First-principles data

Na2LaO6I (R-3), F substituting for O, 1 in 18 by r2SCAN+D3(BJ)-ATM -> calculated energy of the lowest unoccupied state relative to the highest occupied state 0.952 eV
monoclinic AgNCO (P2_1/m), Ge_O, 1-in-8 replacement by RS-DDH -> calculated energy of the lowest unoccupied state relative to the highest occupied state 2.055 eV, total magnetic moment per cell 2 μ_B
monoclinic NbAs2 (niobium diarsenide) (C2/m), Co_As (8-fold site), 1-in-24 replacement by hybrid DFT (HSE06) -> calculated energy of the lowest unoccupied state relative to the highest occupied state 0.034 eV
rhombohedral Al7P4As2Sb (R3m), As_Al⁰ (site 7 of 7), simulation box of 56 atoms by DFT (PBEsol) -> calculated energy of the lowest unoccupied state relative to the highest occupied state 0.000 eV
monoclinic Na2Li2RuO4 (C2/m), Zn_Li, 1-in-6 replacement by hybrid DFT (HSE06) (remark: not the ground state) -> calculated energy of the lowest unoccupied state relative to the highest occupied state 0.578 eV, total magnetic moment per cell 5 μ_B, maximum atom-resolved spin moment 1.268 μ_B
trigonal ordered In0.75Al0.25P0.5As0.5 (P3m1), Al_i⁰, simulation box of 32 atoms by WC -> calculated energy of the lowest unoccupied state relative to the highest occupied state 0.000 eV
triclinic KAgCdSe2 (P-1), Bi_Se, 1-in-12 replacement by ωB97X -> calculated energy of the lowest unoccupied state relative to the highest occupied state 4.988 eV, total magnetic moment per cell 1 μ_B, maximum atom-resolved spin moment 0.340 μ_B
In2Al4PSb5 (P1), neutral Sb vacancy (site 1 of 5), 24-atom cell by WC -> calculated energy of the lowest unoccupied state relative to the highest occupied state 0.000 eV